Simulation summary

With hybrid DFT (HSE06), we obtain for a neutral Si vacancy in Y2PtSi in Amm2 (24-atom cell) an electronic density of states near the Fermi level (within about 0.4 eV) of 0.401 states/eV per atom.
Calculations on neutral interstitial N ($\mathrm{N_{i}}$) in Hf$_{2}$ZrNbN$_{4}$ in No. 119 (32-atom cell) with DFT (r2SCAN) yield an electronic density of states near the Fermi level (within about 0.4 eV) of 0.321 states/eV per atom.
Calculations on a neutral In monovacancy ($\mathrm{V_{In}}$) (12-fold site) in Sc$_{2}$IrPtIn$_{4}$ in No. 38 (24-atom cell) with DFT (r2SCAN) yield an electronic density of states near the Fermi level (within about 0.4 eV) of 0.496 states/eV per atom.
Calculations on Zr3TiSeTe7 in P3m1 with HSE12s yield an electronic density of states near the Fermi level (within about 0.4 eV) of 0.232 states/eV per atom.
With mBEEF, we obtain for a neutral Pd monovacancy ($\mathrm{V_{Pd}}$) in PdCuIn$_{4}$ in No. 97 (24-atom cell) (remark: doubtful) an electronic density of states near the Fermi level (within about 0.4 eV) of 0.374 states/eV per atom.
With DFT (PBEsol), we obtain for Ti substituting for Hf (next to 2 Au, 6 Hf and 5 Zn) in Hf4AuZn3 in Pmm2 (1 in 16) an electronic density of states near the Fermi level (within about 0.4 eV) of 0.887 states/eV per atom.
With DFT (PBEsol), we obtain for HfTa2WSi2 in Fmm2 an electronic density of states near the Fermi level (within about 0.4 eV) of 0.608 states/eV per atom.
With DFT-LDA, we obtain for a neutral Ru vacancy in Ti2RuRh in Fm-3m (32-atom cell) an electronic density of states near the Fermi level (within about 0.4 eV) of 0.967 states/eV per atom.
Calculations on RuB in P-6m2 with DFT (r2SCAN) yield an electronic density of states near the Fermi level (within about 0.4 eV) of 0.285 states/eV per atom.
With vdW-DF2, we obtain for NbW$_{3}$S$_{5}$Te$_{3}$ in No. 156 an electronic density of states near the Fermi level (within about 0.4 eV) of 0.302 states/eV per atom.
Calculations on a neutral Ba vacancy (8-fold site) in Ba5Ge2Bi in I4/mcm (32-atom cell) with DFT (r2SCAN) yield an electronic density of states near the Fermi level (within about 0.4 eV) of 0.403 states/eV per atom.
With r2SCAN-L, we obtain for a neutral Pb vacancy in Zr5Pb3O in P63/mcm (36-atom cell) an electronic density of states near the Fermi level (within about 0.4 eV) of 0.628 states/eV per atom.
Calculations on Pt$_{2}$AuAg$_{8}$ in No. 12 with WC yield an electronic density of states near the Fermi level (within about 0.4 eV) of 0.333 states/eV per atom.
Calculations on O replacing B ($\mathrm{O_{B}}$) in AlB2-type ScB$_{2}$ (1 in 16) with vdW-DF3-opt2 yield an electronic density of states near the Fermi level (within about 0.4 eV) of 0.268 states/eV per atom.
With DFT (r2SCAN), we obtain for neutral antisite Ge on the Sc sublattice ($\mathrm{Ge_{Sc}}$) in Sc$_{2}$HfPd$_{3}$Ge$_{3}$ in No. 38 (36-atom cell) an electronic density of states near the Fermi level (within about 0.4 eV) of 0.466 states/eV per atom.
With rev-vdW-DF2, we obtain for Pt$_{2}$CuAl in No. 123 an electronic density of states near the Fermi level (within about 0.4 eV) of 0.214 states/eV per atom.